DFT results

With DFT (r2SCAN), we obtain for Co2Ni3Cu intermetallic (No. 123) a Bader partial charge averaged over Co sites of 0.16 e, a Bader partial charge averaged over Ni sites of -0.11 e and a Bader partial charge averaged over Cu sites of 0.01 e. Calculations on Rb6VCl8 (rubidium vanadium chloride) (No. 225) with r2SCAN+U+rVV10 yield a Bader partial charge averaged over Rb sites of 0.86 e, a Bader partial charge averaged over V sites of 1.46 e and a Bader partial charge averaged over Cl sites of -0.82 e. With r2SCAN+rVV10, we obtain for C11H13CuNO6 (No. 4) a Bader partial charge averaged over N sites of -1.10 e, a Bader partial charge averaged over H sites of 0.23 e, a Bader partial charge averaged over Cu sites of 1.24 e, a Bader partial charge averaged over C sites of 0.40 e and a Bader partial charge averaged over O sites of -1.24 e. With DFT (r2SCAN), we obtain for CoRh2Pt (P4/mmm) a Bader partial charge averaged over Co sites of 0.61 e, a Bader partial charge averaged over Rh sites of -0.05 e and a Bader partial charge averaged over Pt sites of -0.50 e. With DFT (r2SCAN), we obtain for Y3Au4Ga4 intermetallic (No. 71) a Bader partial charge averaged over Y sites of 1.79 e, a Bader partial charge averaged over Au sites of -1.38 e and a Bader partial charge averaged over Ga sites of 0.04 e. With DFT (r2SCAN), we obtain for LaYCo10 (Pmmm) a Bader partial charge averaged over La sites of 1.41 e, a Bader partial charge averaged over Y sites of 1.68 e and a Bader partial charge averaged over Co sites of -0.31 e. With DFT (r2SCAN), we obtain for LiYAc2S5 (lithium yttrium actinium sulfide) (No. 36) a Bader partial charge averaged over Li sites of 0.88 e, a Bader partial charge averaged over Y sites of 2.02 e, a Bader partial charge averaged over Ac sites of 2.08 e and a Bader partial charge averaged over S sites of -1.41 e. With DFT (r2SCAN), we obtain for Y4Zr3O12 (yttrium zirconium oxide) (No. 2) a Bader partial charge averaged over Y sites of 2.24 e, a Bader partial charge averaged over Zr sites of 2.67 e and a Bader partial charge averaged over O sites of -1.41 e. Calculations on Sr2CoSbO6 (No. 139) with r2SCAN+U yield a Bader partial charge averaged over Sr sites of 1.64 e, a Bader partial charge averaged over Co sites of 1.81 e, a Bader partial charge averaged over Sb sites of 3.07 e and a Bader partial charge averaged over O sites of -1.36 e. Calculations on In3Sb2 (indium antimonide) (No. 164) with r2SCAN+rVV10 yield a Bader partial charge averaged over In sites of 0.39 e and a Bader partial charge averaged over Sb sites of -0.58 e. Calculations on Ca3NiPd6Pt2 intermetallic (No. 166) with DFT (r2SCAN) yield a Bader partial charge averaged over Ca sites of 1.40 e, a Bader partial charge averaged over Ni sites of -0.10 e, a Bader partial charge averaged over Pd sites of -0.49 e and a Bader partial charge averaged over Pt sites of -0.57 e. With r2SCAN+rVV10, we obtain for GaTa4Te4Se4 (No. 216) a Bader partial charge averaged over Ga sites of 0.67 e, a Bader partial charge averaged over Ta sites of 1.38 e, a Bader partial charge averaged over Te sites of -0.67 e and a Bader partial charge averaged over Se sites of -0.87 e. Calculations on CaLaCo4B4 (calcium lanthanum cobalt boride) (No. 123) with DFT (r2SCAN) yield a Bader partial charge averaged over Ca sites of 1.42 e, a Bader partial charge averaged over La sites of 1.53 e, a Bader partial charge averaged over Co sites of -0.16 e and a Bader partial charge averaged over B sites of -0.58 e. Calculations on ordered CaMg0.5Zn1.5Ga2 (No. 115) with DFT (r2SCAN) yield a Bader partial charge averaged over Ca sites of 1.39 e, a Bader partial charge averaged over Mg sites of 1.49 e, a Bader partial charge averaged over Zn sites of -0.44 e and a Bader partial charge averaged over Ga sites of -0.74 e. With DFT (r2SCAN), we obtain for B2 ScMg (Pm-3m) a Bader partial charge averaged over Sc sites of 0.91 e and a Bader partial charge averaged over Mg sites of -0.91 e. Calculations on MgV2Rh3 intermetallic (No. 123) with DFT (r2SCAN) yield a Bader partial charge averaged over Mg sites of 1.57 e, a Bader partial charge averaged over V sites of 1.17 e and a Bader partial charge averaged over Rh sites of -1.30 e. Calculations on Nd2TiO5 (Pnma) with DFT (r2SCAN) yield a Bader partial charge averaged over Nd sites of 2.23 e, a Bader partial charge averaged over Ti sites of 2.27 e and a Bader partial charge averaged over O sites of -1.34 e. With DFT (r2SCAN), we obtain for Ba3PuRe2N8 (barium plutonium rhenium nitride) (No. 164) a Bader partial charge averaged over Ba sites of 1.52 e, a Bader partial charge averaged over Pu sites of 2.20 e, a Bader partial charge averaged over Re sites of 2.22 e and a Bader partial charge averaged over N sites of -1.40 e. With DFT (r2SCAN), we obtain for Ca3Cu7Si4 (calcium copper silicide) (No. 12) a Bader partial charge averaged over Ca sites of 1.38 e, a Bader partial charge averaged over Cu sites of -0.34 e and a Bader partial charge averaged over Si sites of -0.44 e. With DFT (r2SCAN), we obtain for Ta6NiAu (Pm-3) a Bader partial charge averaged over Ta sites of 0.48 e, a Bader partial charge averaged over Ni sites of -1.02 e and a Bader partial charge averaged over Au sites of -1.88 e. With DFT (r2SCAN), we obtain for Zr3Pd12In intermetallic (No. 123) a Bader partial charge averaged over Zr sites of 1.81 e, a Bader partial charge averaged over Pd sites of -0.52 e and a Bader partial charge averaged over In sites of 0.81 e. With DFT (r2SCAN), we obtain for Sr8Pt2Au3 intermetallic (No. 65) a Bader partial charge averaged over Sr sites of 1.25 e, a Bader partial charge averaged over Pt sites of -2.32 e and a Bader partial charge averaged over Au sites of -1.78 e. With DFT (r2SCAN), we obtain for YSc5Se6 (yttrium scandium selenide) (No. 12) a Bader partial charge averaged over Y sites of 1.69 e, a Bader partial charge averaged over Sc sites of 1.57 e and a Bader partial charge averaged over Se sites of -1.59 e. Calculations on Cu2AuSi (copper gold silicide) (No. 25) with DFT (r2SCAN) yield a Bader partial charge averaged over Cu sites of 0.16 e, a Bader partial charge averaged over Au sites of -0.57 e and a Bader partial charge averaged over Si sites of 0.25 e. Calculations on BiGaO4 (bismuth gallium oxide) (No. 65) with DFT (r2SCAN) yield a Bader partial charge averaged over Bi sites of 2.65 e, a Bader partial charge averaged over Ga sites of 2.05 e and a Bader partial charge averaged over O sites of -1.17 e. Calculations on SrYAgS3 (strontium yttrium silver sulfide) (No. 12) with DFT (r2SCAN) yield a Bader partial charge averaged over Ag sites of 0.36 e, a Bader partial charge averaged over Sr sites of 1.55 e, a Bader partial charge averaged over Y sites of 2.04 e and a Bader partial charge averaged over S sites of -1.32 e. Calculations on ordered Na0.5Li1.5CeSe3 (No. 12) with DFT (r2SCAN) yield a Bader partial charge averaged over Na sites of 0.85 e, a Bader partial charge averaged over Li sites of 0.91 e, a Bader partial charge averaged over Ce sites of 1.84 e and a Bader partial charge averaged over Se sites of -1.21 e. With DFT (r2SCAN), we obtain for BaMg6In2 (P4/mmm) a Bader partial charge averaged over Ba sites of 1.20 e, a Bader partial charge averaged over Mg sites of 0.52 e and a Bader partial charge averaged over In sites of -2.18 e. With DFT (r2SCAN), we obtain for Sc3Fe4Ge2Si2 (No. 71) a Bader partial charge averaged over Sc sites of 1.55 e, a Bader partial charge averaged over Fe sites of -0.12 e, a Bader partial charge averaged over Ge sites of -1.29 e and a Bader partial charge averaged over Si sites of -0.79 e. Calculations on Y2ScRu5B2 (yttrium scandium ruthenium boride) (No. 127) with DFT (r2SCAN) yield a Bader partial charge averaged over Y sites of 1.61 e, a Bader partial charge averaged over Sc sites of 1.44 e, a Bader partial charge averaged over Ru sites of -0.80 e and a Bader partial charge averaged over B sites of -0.34 e. With DFT (r2SCAN), we obtain for MoAlSi (molybdenum aluminum silicide) (No. 43) a Bader partial charge averaged over Mo sites of -0.74 e, a Bader partial charge averaged over Al sites of 1.72 e and a Bader partial charge averaged over Si sites of -0.97 e. Calculations on BaMg2Ga3 (Cmcm) with DFT (r2SCAN) yield a Bader partial charge averaged over Ba sites of 1.19 e, a Bader partial charge averaged over Mg sites of 1.42 e and a Bader partial charge averaged over Ga sites of -1.34 e.